With ωB97X-D3(BJ), we obtain for gaseous Co(O2CH)⁻ (quartet, rearranged, anion of: (formato)cobalt) a zero-point vibrational energy of 0.603 eV, a minimum harmonic frequency ω_min of 76 cm^-1 and a highest harmonic vibrational frequency of 2853 cm^-1.
Calculations on HfCl4 adsorbed on a full inhibitor layer of trichloro(propyl)silane (bound by Si(nPr)Cl3 + H* → SiC3H7Cl2* + HCl; 2.6 per nm²) on amorphous Si3N4 with 4.3 NH2 and 4.3 NH per nm² (1.16 nm² cell) with ωB97M-V//r2SCAN+rVV10 (remark: not checked against measurements; one patch of a glass that a learned potential made; the slab has a lower form) yield a molecular adsorption energy (negative if bound) of -0.78 eV.
With transition-state theory on optB88-vdW//r2SCAN+rVV10, we obtain for the reaction O-[C4H12NSi]* + Ru(EtCp)2 → O-Ru(EtCp)* + [C4H12NSi]EtCp (Ru(EtCp)2 = bis(ethylcyclopentadienyl)ruthenium) at a full inhibitor layer of bis(dimethylamino)dimethylsilane (bound by SiMe2(NMe2)2 + H* → SiC4H12N* + C2H7N; 1.8 per nm²), less one molecule per cell, on amorphous Al2O3 with 7.2 OH per nm² (1.11 nm² cell, gas at 10 Pa) (remark: not checked against measurements; a higher saddle may lie on the way; from a constrained structure, not a true saddle; one patch of a glass that a learned potential made; the slab has a lower form; with estimated vibrations) a log10 of the rate constant from the adsorbed state in s⁻¹ at 250 °C of -26.0.
With optB88-vdW//rev-vdW-DF2, we obtain for Ru(CH3C(O)CHC(CH2)O)(acac) dissociation to Ru(acac) + CH3C(O)CHC(CH2)O (all species adsorbed on Ru(0001)) (acac: acetylacetonate) (remark: the same calculation in rev-vdW-DF2 missed its lab check; the barrier may be too low, as DFT didn't follow the whole path; DFT didn't follow the whole path; an earlier saddle may be higher) an energy barrier for the surface reaction from the adsorbed initial state of 1.33 eV.
With GGA-PBEsol, we obtain for an isolated platinum adatom at a B step on Pt(111) (remark: the same calculation in r2SCAN+rVV10 missed its lab check on barriers) an E_a for hopping on the upper terrace of 0.282 eV, an activation energy for adatom hopping along the foot of the step of 0.768 eV, an E_a for step descent by hopping (initial state at the upper step edge) of 0.713 eV, a step-edge (Ehrlich–Schwoebel) barrier for interlayer hopping, descent saddle minus terrace saddle of 0.161 eV, an E_a for step descent by exchange (initial state at the upper step edge) of 0.751 eV and an excess energy of the exchange-descent transition state over the terrace-diffusion transition state of 0.199 eV.
With r2SCAN-D4//PBE0-D3(BJ), we obtain for the gas-phase reaction ZnMe(NHEt) → ZnMe(NH2) + C2H4 (remark: not checked against measurements) a one-step enthalpy of the transition state relative to the reactants at 298 K of 249.1 kJ/mol.
With transition-state theory on r2SCAN+rVV10, we obtain for the reaction Hf(NMe2)4 → C8H23HfN4* + H* (by C-H scission; Hf(NMe2)4 = tetrakis(dimethylamido)hafnium) at a full inhibitor layer of thiophene (bound by thiophene → C4H4S*; 2.7 per nm²) on bare W(110) (1.48 nm² cell, gas at 10 Pa) (remark: not checked against measurements; with estimated vibrations) an Arrhenius parameter E_a for the rate constant from the adsorbed state at 250 °C of 0.82 eV, a log10 of the prefactor of the reaction from the adsorbed state in s⁻¹ at 250 °C of 8.5, a log10 of the rate constant from the adsorbed state in s⁻¹ at 250 °C of 0.7, a log k_b (base 10, backward reaction, s⁻¹) at 250 °C of 9.2 and a log10 of the reaction probability at 250 °C of -10.0.
Calculations on the elementary step SiHOC(CH3)(CHC(CH3)(O))* → SiOC(CH3)(CHC(CH3)(O))* + H* over the Mo(111) slab with rev-vdW-DF2 (remark: this method missed its lab check; the barrier may be far too high, as the path may not begin at the reactant's lowest pose) yield an energy barrier for the surface reaction from the adsorbed initial state of 0.33 eV.